When Sb substituting for Ge (next to 3 Ni and 3 Pt) in Pt3Ni4Ge3Si [P3m1] (11.1% Sb) is calculated with optB88-vdW, the density of states N(E) averaged over approximately E$_F$ ± 0.4 eV is 0.411 states/eV per atom.

When Pd$_{Ni}$ in tetragonal IrCo$_2$NiAl$_4$ [#123] (on 1 of 4 sublattice sites) is calculated with PBEsol, the density of states N(E) averaged over approximately E$_F$ ± 0.4 eV is 0.394 states/eV per atom, the spin polarisation of the electronic states near the Fermi level is 15.62 % and the maximum spin magnetic moment on a single atom is 0.470 μ_B.

We ran PBE on Ag$_{Ni}$ in tetragonal PtNiAl$_4$ [#97] (doped with 12.5% silver) and found that its density of states N(E) averaged over approximately E$_F$ ± 0.4 eV is 0.420 states/eV per atom.

We ran PBEsol on Zr$_{Sr}$ in CsCl-type SrCd (doped with 12.5% zirconium) and found that its density of states N(E) averaged over approximately E$_F$ ± 0.4 eV is 0.712 states/eV per atom.

We ran optB88-vdW on As$_{Se}$ (site 1 of 3) in monoclinic W$_3$MoSe$_3$Te$_5$ [#6] (on 1 of 6 sublattice sites) and found that its density of states N(E) averaged over approximately E$_F$ ± 0.4 eV is 0.319 states/eV per atom.

When N$_{i}^{0}$ in monoclinic Mo$_3$Ag [#10] (simulation box of 24 atoms) is calculated with r2SCAN, the density of states N(E) averaged over approximately E$_F$ ± 0.4 eV is 0.638 states/eV per atom.

When Cu substituting for Si (site 3 of 3) in Pt4GeSi3 [Pm] (1 in 12) is calculated with r2SCAN, the density of states N(E) averaged over approximately E$_F$ ± 0.4 eV is 0.225 states/eV per atom.

When Vac$_{C}^{0}$ (site 3 of 4) in trigonal SnSi$_5$C$_4$Ge$_2$ [#156] (simulation box of 36 atoms) is calculated with PBE, the density of states N(E) averaged over approximately E$_F$ ± 0.4 eV is 0.189 states/eV per atom.

When tetragonal ZrTi$_3$NbN$_5$ [#107] is calculated with rev-vdW-DF2, the density of states N(E) averaged over approximately E$_F$ ± 0.4 eV is 0.414 states/eV per atom.

We ran r2SCAN on Mg$_{In}$ in hexagonal Zr$_2$InC [#194] (ε$_{biaxial}$ = -3%, strain plane (0001) in the ordered-cell basis, Mg doping level 25%) and found that its density of states N(E) averaged over approximately E$_F$ ± 0.4 eV is 0.427 states/eV per atom.

When hexagonal Sn$_3$Ge$_3$P$_5$N$_3$ [#174] is calculated with PBE, the density of states N(E) averaged over approximately E$_F$ ± 0.4 eV is 0.238 states/eV per atom.

When As$_{Te}$ in marcasite iron ditelluride [#58] (on 1 of 16 sublattice sites) is calculated with r2SCAN, the density of states N(E) averaged over approximately E$_F$ ± 0.4 eV is 0.309 states/eV per atom.

When ScCoSi [Pnma] is calculated with LDA, the density of states N(E) averaged over approximately E$_F$ ± 0.4 eV is 0.541 states/eV per atom.

When rock-salt ZrN [Fm-3m] is calculated with rev-vdW-DF2, the density of states N(E) averaged over approximately E$_F$ ± 0.4 eV is 0.333 states/eV per atom.

We ran PBE on As$_{Ge}$ (next to 1 C) in monoclinic Ge$_3$Si$_2$C [#8] (on 1 of 18 sublattice sites) and found that its density of states N(E) averaged over approximately E$_F$ ± 0.4 eV is 0.118 states/eV per atom.

When Sb$_{Se}$ (site 3 of 5) in trigonal Pt$_3$SSe$_5$ [#156] (doped with 20% antimony) is calculated with LDA, the density of states N(E) averaged over approximately E$_F$ ± 0.4 eV is 0.312 states/eV per atom.

When hexagonal LiAuSn [#194] is calculated with r2SCAN+rVV10, the density of states N(E) averaged over approximately E$_F$ ± 0.4 eV is 0.270 states/eV per atom.

When Mo$_{W}^{0}$ in hexagonal W$_2$MoC$_3$ [#187] (simulation box of 24 atoms) is calculated with r2SCAN, the density of states N(E) averaged over approximately E$_F$ ± 0.4 eV is 0.170 states/eV per atom.

When B2NAs [P3m1] is calculated with GFN1-xTB (tight binding), the density of states N(E) averaged over approximately E$_F$ ± 0.4 eV is 0.025 states/eV per atom and the frequency of the highest optical mode at Γ in the computed cell is 919.0 cm-1.

We ran r2SCAN on trigonal W$_2$MoCrN$_4$ [#164] (remark: doubtful) and found that its density of states N(E) averaged over approximately E$_F$ ± 0.4 eV is 0.463 states/eV per atom.

We ran GFN1-xTB (tight binding) on cubic Si$_4$Ge$_3$C [#215] and found that its density of states N(E) averaged over approximately E$_F$ ± 0.4 eV is 0.167 states/eV per atom, its VRH shear modulus G is 46.54 GPa, its VRH-averaged elastic modulus E is 120.8 GPa, its E$_{mix}$ (ref. SiGe and SiC, both F$\bar{4}$3m) is 138.2 meV atom⁻¹, its polycrystalline Poisson's ratio ν (Hill average) is 0.298 and its empirically predicted hardness H$_V$ is 7.027 GPa.

When He$_{i}^{0}$ in orthorhombic Nb$_2$WMoSe$_8$ [#25] (simulation box of 24 atoms) is calculated with r2SCAN+rVV10, the density of states N(E) averaged over approximately E$_F$ ± 0.4 eV is 0.409 states/eV per atom.

When Vac$_{Li}^{0}$ (site 2 of 2) in cubic lithium antimonide [#221] (simulation box of 32 atoms) is calculated with PBEsol, the density of states N(E) averaged over approximately E$_F$ ± 0.4 eV is 0.404 states/eV per atom.

When tetragonal NaAgSc$_2$Te$_3$Se [#123] is calculated with PBE, the density of states N(E) averaged over approximately E$_F$ ± 0.4 eV is 0.302 states/eV per atom.